Computed values

Calculations on monoclinic cupric oxide (CuO) (space group C2/c) with r²SCAN+U+rVV10 yield a modulus of rigidity (G) of 59 GPa and a Young modulus of 155 GPa.
With r²SCAN+D4, we obtain for As2Te3 (space group P21/c) a modulus of rigidity (G) of 11 GPa and a Young modulus of 28 GPa.
With r²SCAN, we obtain for orthorhombic LaCo2Cu3 (space group Cmmm) a modulus of rigidity (G) of 43 GPa and a Young modulus of 113 GPa.
With r²SCAN+U, we obtain for CaCr2O4 (space group Pmmn) a modulus of rigidity (G) of 71 GPa and a Young modulus of 182 GPa.
With PBEsol, we obtain for zinc-blende manganese mononitride (space group F-43m) a modulus of rigidity (G) of 33 GPa and a Young modulus of 97 GPa.
With PBEsol, we obtain for Ti15MnC13 (space group R3m) a modulus of rigidity (G) of 138 GPa and a Young modulus of 338 GPa.
With r²SCAN+U, we obtain for Lu8Cu4Mn3FeO20 (space group Pm) a modulus of rigidity (G) of 47 GPa and a Young modulus of 128 GPa.
Calculations on Ni2BO4 (space group Pnma) with r²SCAN+U yield a modulus of rigidity (G) of 103 GPa and a Young modulus of 261 GPa.
Calculations on cubic PaN2 (space group Fm-3m) with r²SCAN yield a modulus of rigidity (G) of 79 GPa and a Young modulus of 212 GPa.
With r²SCAN+rVV10, we obtain for triclinic Na12Mg2W3O17 (space group P-1) a modulus of rigidity (G) of 62 GPa and a Young modulus of 149 GPa.
With r²SCAN, we obtain for scheelite-type yttrium arsenate a modulus of rigidity (G) of 77 GPa and a Young modulus of 198 GPa.
With r²SCAN, we obtain for CaLaMgTaO6 (space group R3) a modulus of rigidity (G) of 82 GPa and a Young modulus of 206 GPa.